formula  system  method  remark  result
silicon (111) terminated atop every surface silicon atom by hydrogen, with 7.8 hydrogen per nm² exchanged for fluorine  one impact of a neutral 50 eV Ar atom, incident along the normal, aimed at a point 0.1 Å from the highest Si atom, on a line that passes 0.10 Å from F 1.6 Å above the top and 0.10 Å from Si at the top, slab at 0 K, at the moment of the greatest force on the projectile  r2SCAN molecular dynamics  the slab is thin for this impact; one trajectory, not a mean  height of the topmost host atom minus that of the projectile -2.51 Å
non-crystalline SiO2 with F, in reconstructed form  one impact of a neutral 50 eV Ar atom, incident at 30° from the normal, on a line that passes 1.22 Å from F at the top and 0.88 Å from O 3.1 Å below the top, slab at 0 K, depths below the host's highest atom, negative above it  r2SCAN molecular dynamics  one trajectory, not a mean; a learned potential made the glass  projectile depth d(t = 27.7 fs) -0.05 Å; projectile depth d(t = 32.4 fs) 0.36 Å; projectile depth d(t = 49.6 fs) 1.67 Å; projectile depth d(t = 53.8 fs) 1.84 Å; projectile depth d(t = 90.7 fs) 2.29 Å; projectile depth d(t = 127.4 fs) 1.17 Å
adsorbate-free MgO(100)  one impact of a neutral 35 eV Ar atom, incident along the normal, aimed at a point 0.1 Å from the highest Mg atom, on a line that passes 0.10 Å from Mg at the top and 0.09 Å from O 2.1 Å below the top, slab at 0 K, depths below the host's highest atom, negative above it  r2SCAN molecular dynamics  one trajectory, not a mean  projectile depth d(t = 45.4 fs) -0.81 Å; projectile depth d(t = 79 fs) -1.39 Å; projectile depth d(t = 97.8 fs) -2.04 Å; projectile depth d(t = 113.9 fs) -2.66 Å; projectile depth d(t = 149 fs) -4.06 Å; projectile depth d(t = 166.3 fs) -4.74 Å
monolayer of WSe2  one impact of a neutral 15 eV Ar atom, incident along the normal, aimed at a point 0.1 Å from the highest atom, which is Se, on a line that passes 0.10 Å from Se at the top and 1.81 Å from W 1.7 Å below the top, slab at 0 K, depths below the host's highest atom, negative above it  r2SCAN molecular dynamics  one trajectory, not a mean  projectile depth d(t = 68.4 fs) -2.41 Å; projectile depth d(t = 86.9 fs) -3.04 Å; projectile depth d(t = 105.4 fs) -3.67 Å